{"compound": "Ni diffusion along the (11-24)[1-100] symmetric tilt grain boundary in hcp Ru", "method": "PBEsol", "remark": "the same calculation in r2SCAN missed its lab check", "energy of the substitutional Ni above the most stable state of Ni there [eV]": 0.00, "energy of the pair of substitutional Ni and a vacancy on Ru sites above the most stable state of Ni there [eV]": 1.45, "energy of the Ni interstitial or interstitialcy above the most stable state of Ni there [eV]": 0.26}